crystal	space group	system	method	remark	γ$_{surf}$ [J/m^2]
(11$\bar{2}$0)-oriented ZnLi$_4$N$_2$ surface	R$\bar{3}$m	slab thickness = 3.6 Å	mBEEF	doubtful: it includes the strain energy of another functional's geometry	0.70
(101)-oriented Zn$_2$RuTi$_3$ surface	P4/mmm	slab thickness = 8.8 Å	DFT-HSE06	doubtful: it includes the strain energy of another functional's geometry	2.29
(010)-oriented SnRh$_5$ surface	C2/m	slab thickness = 7.8 Å	DFT-r2SCAN	-	2.11
CrZrTaC3	Imm2	(010) surface, 6.7 Å film	r²SCAN+rVV10	-	1.92
CeCu2In	Fm-3m	(110) surface, 7.0 Å film	DFT-PBEsol	-	1.30
(010)-oriented HfSc$_5$N$_6$ surface	C2/m	slab thickness = 4.7 Å	r²SCAN+SOC	doubtful: it includes the strain energy of another functional's geometry	3.13
(101)-oriented NiPd$_4$ surface	I4/mmm	slab thickness = 8.1 Å	MS1	doubtful: it includes the strain energy of another functional's geometry	1.68
(010)-oriented ordered Cd$_{0.8}$Hg$_{0.2}$Se$_{0.2}$Te$_{0.8}$ surface	Cm	slab thickness = 9.1 Å	DFT-r2SCAN	-	0.23
(001)-oriented TaRhO$_4$ surface	P2/c	slab thickness = 10.2 Å	BEEF-vdW	doubtful: it includes the strain energy of another functional's geometry	1.56
(100)-oriented CrNa$_2$KO$_4$ surface	I$\bar{4}$2m	slab thickness = 11.5 Å	DFT-PBEsol	-	0.45
(110)-oriented full-Heusler AuBa$_2$Sb surface	-	slab thickness = 8.6 Å	SevenNet-0 (machine-learned potential)	-	0.33
(001)-oriented AlPd$_2$ surface	Pnma	slab thickness = 3.9 Å	DFT-PBEsol	-	1.93
(010)-oriented Ca$_6$O$_5$F surface	C2/m	slab thickness = 5.1 Å	DFT-r2SCAN	-	1.67
(10$\bar{1}$0)-oriented tantalum arsenide surface	P6$_3$/mmc	slab thickness = 17.3 Å	PET-OMat-S (machine-learned potential)	-	1.29
(100)-oriented ZnPt$_5$Sc$_2$ surface	Pbam	slab thickness = 8.3 Å	DFT-HSE06	doubtful: it includes the strain energy of another functional's geometry	2.08
PbCd2SeTe2	Cm	(010) surface, 4.5 Å film	DFT-PBEsol	-	0.22
KTaN2	I-42d	(110) surface, 8.2 Å film	sX-LDA	doubtful: it includes the strain energy of another functional's geometry	1.90
Sn2Si5C	Cm	(010) surface, 5.8 Å film	DFT-PBEsol	-	1.09
(010)-oriented PtCoLa$_2$O$_6$ surface	P2$_1$/c	slab thickness = 5.8 Å	DFT-HSE06	doubtful: it includes the strain energy of another functional's geometry	1.24
Pt3CuAl6	P3m1	(11-20) surface, 8.4 Å film	PET-OMAD-S (machine-learned potential)	-	1.40
(110)-oriented MoV$_3$ surface	Fm$\bar{3}$m	slab thickness = 4.2 Å	DFT-HSE06	doubtful: it includes the strain energy of another functional's geometry	2.86
(10$\bar{1}$0)-oriented YBa$_2$S$_3$ surface	P$\bar{3}$m1	slab thickness = 14.4 Å	PET-OMAD-S (machine-learned potential)	-	0.68
(100)-oriented InAgBaP$_2$ surface	C2/m	slab thickness = 12.9 Å	DFT-r2SCAN	-	0.37
(110)-oriented Ir$_3$Sc$_2$Y surface	P4/mmm	slab thickness = 4.6 Å	DFT (LDA)	doubtful: it includes the strain energy of another functional's geometry	1.84